DFT (r2SCAN) gives Ti3BeB5 (Imma) a crystal density of 4.27 g/cm3, a formation energy with respect to competing phases of 17 meV/atom, an atomisation energy per atom of 6.38 eV/atom and a D(EF) of 0.18 per eV per atom.
r2SCAN+rVV10 gives PrNdTe2 (P-3m1, No. 164) a crystal density of 6.87 g/cm3, a formation energy with respect to competing phases of 32 meV/atom and a D(EF) of 0.61 per eV per atom.
r2SCAN+rVV10 gives BaZrO(TeO3)2 (Ama2, No. 40) a crystal density of 5.84 g/cm3 and an atomisation energy per atom of 5.30 eV/atom.
DFT (r2SCAN) predicts that TiCu5AgBe3 (P4mm, No. 99) has a crystal density of 7.20 g/cm3, a formation energy with respect to competing phases of 102 meV/atom, an atomisation energy per atom of 3.87 eV/atom and a D(EF) of 0.33 per eV per atom.
DFT (r2SCAN) gives CaSc3O3N (Pm-3m) a crystal density of 4.24 g/cm3, a formation energy with respect to competing phases of 83 meV/atom, an atomisation energy per atom of 6.35 eV/atom and a D(EF) of 0.27 per eV per atom.
r2SCAN+rVV10 predicts that BaBiF (P4/nmm, No. 129) has a crystal density of 6.74 g/cm3, a formation energy with respect to competing phases of 81 meV/atom, an atomisation energy per atom of 4.32 eV/atom and a D(EF) of 0.24 per eV per atom.
r2SCAN+rVV10 gives PbSn7O16 (Fmmm, No. 69) a crystal density of 7.32 g/cm3, a formation energy with respect to competing phases of 7 meV/atom and an atomisation energy per atom of 4.87 eV/atom.
DFT (r2SCAN) gives LS2 (Li2Si2O5) (P21/c, No. 14) a crystal density of 2.56 g/cm3, a formation energy with respect to competing phases of 37 meV/atom and an atomisation energy per atom of 5.76 eV/atom. Experiment gives Li2Si2O5 (Cc) a density of 2.454 g/cm³.
DFT (r2SCAN) gives Ta3GaC (Cmcm, No. 63) a crystal density of 14.23 g/cm3, a formation energy with respect to competing phases of 4 meV/atom, an atomisation energy per atom of 7.42 eV/atom and a D(EF) of 0.38 per eV per atom.
DFT (r2SCAN) predicts that reidite (ZrSiO4) (I41/a) has a crystal density of 5.15 g/cm3, a formation energy with respect to competing phases of 69 meV/atom and an atomisation energy per atom of 6.97 eV/atom. In the lab, ZrSiO4 (I41/a) shows a density of 5.19 g/cm³ (scheelite type).
r2SCAN+rVV10 predicts that Ag3SbS4 (Pnma) (no spin) has a crystal density of 5.23 g/cm3 and an atomisation energy per atom of 3.19 eV/atom.
r2SCAN+rVV10 gives Cu2ZnGe5P8 (P-4, No. 81) a crystal density of 4.36 g/cm3, a formation energy with respect to competing phases of 12 meV/atom and an atomisation energy per atom of 3.83 eV/atom.
rev-vdW-DF2 gives Pt2B (R-3m) a crystal density of 16.87 g/cm3, a formation energy with respect to competing phases of 34 meV/atom and a D(EF) of 0.27 per eV per atom.
r2SCAN+U gives ZnBe4O5 (I-4) a crystal density of 3.93 g/cm3.
DFT (r2SCAN) gives ZrTiN2 (I41/amd, No. 141) a crystal density of 6.38 g/cm3, a formation energy with respect to competing phases of 76 meV/atom, an atomisation energy per atom of 6.85 eV/atom and a D(EF) of 0.41 per eV per atom.
DFT (r2SCAN) predicts that KVWO6 (Cc, No. 9) has a crystal density of 4.65 g/cm3, a formation energy with respect to competing phases of 16 meV/atom and an atomisation energy per atom of 5.81 eV/atom.
DFT (r2SCAN) gives ZnGaPS (R3m, No. 160) a crystal density of 4.12 g/cm3, a formation energy with respect to competing phases of 20 meV/atom and an atomisation energy per atom of 3.40 eV/atom.
r2SCAN+rVV10 predicts that Mg2Zn3O8H8Br4Cl2 (P-1) has a crystal density of 3.38 g/cm3, a formation energy with respect to competing phases of 2 meV/atom and an atomisation energy per atom of 3.54 eV/atom.
r2SCAN+U+rVV10 predicts that CuCo4O5 (P-1) has a crystal density of 6.59 g/cm3 and a formation energy with respect to competing phases of 41 meV/atom.
DFT (r2SCAN) predicts that NiGeO4 (P2/m, No. 10) (spin polarization neglected) has a crystal density of 6.04 g/cm3 and an atomisation energy per atom of 4.59 eV/atom.
DFT (r2SCAN) gives calcium acetylide (CaC2) (Pa-3, No. 205) a crystal density of 2.15 g/cm3, a formation energy with respect to competing phases of 156 meV/atom and an atomisation energy per atom of 5.85 eV/atom. Experimentally, CaC2 (I4/mmm) has a density of 2.2 g/cm³ (298 K).
r2SCAN+rVV10 gives Rb2HTeI (R3m, No. 160) a crystal density of 3.55 g/cm3, a formation energy with respect to competing phases of 44 meV/atom and an atomisation energy per atom of 2.65 eV/atom.
DFT (r2SCAN) gives TaBeB (P-6m2, No. 187) a crystal density of 11.26 g/cm3, a formation energy with respect to competing phases of -82 meV/atom, an atomisation energy per atom of 6.71 eV/atom and a D(EF) of 0.06 per eV per atom.
DFT (r2SCAN) gives Sb5Te4 (P-3m1) a crystal density of 6.39 g/cm3, a formation energy with respect to competing phases of 63 meV/atom, an atomisation energy per atom of 2.45 eV/atom and a D(EF) of 0.48 per eV per atom.
r2SCAN+rVV10 predicts that CuAu-type InGaAs2 has a crystal density of 5.50 g/cm3, a formation energy with respect to competing phases of 23 meV/atom and an atomisation energy per atom of 3.33 eV/atom.
DFT (r2SCAN) gives Co3B4 (P-4m2) a crystal density of 6.89 g/cm3, an atomisation energy per atom of 5.68 eV/atom and a D(EF) of 0.44 per eV per atom.
r2SCAN+U gives MnGeO4 (Cmmm, No. 65) a crystal density of 5.70 g/cm3 and a formation energy with respect to competing phases of 0 meV/atom.
rev-vdW-DF2 predicts that HgSbP (P3m1) has a crystal density of 7.84 g/cm3, a formation energy with respect to competing phases of 110 meV/atom and a D(EF) of 0.27 per eV per atom.
r2SCAN+U predicts that Cs3Cu5O4 (C2/m, No. 12) has a crystal density of 4.52 g/cm3 and a formation energy with respect to competing phases of 103 meV/atom.
DFT (r2SCAN) predicts that niobium diboride (NbB2) (R-3m, No. 166) has a crystal density of 6.42 g/cm3, a formation energy with respect to competing phases of 73 meV/atom, an atomisation energy per atom of 6.95 eV/atom and a D(EF) of 0.11 per eV per atom. Experimentally, NbB2 (P6/mmm) has a cohesive energy of 480.3 kcal/mol (derived from formation enthalpy at 298 K). Experimentally, NbB2 (hexagonal, P6/mmm) has a density of 6.98 g/cm³.
r2SCAN+rVV10 gives Y3N2 (R-3m) a crystal density of 5.34 g/cm3, a formation energy with respect to competing phases of 32 meV/atom, an atomisation energy per atom of 6.12 eV/atom and a D(EF) of 0.39 per eV per atom.
DFT (r2SCAN) predicts that Zn2SnSiP4 (I-4) has a crystal density of 4.03 g/cm3, a formation energy with respect to competing phases of 9 meV/atom and an atomisation energy per atom of 3.38 eV/atom.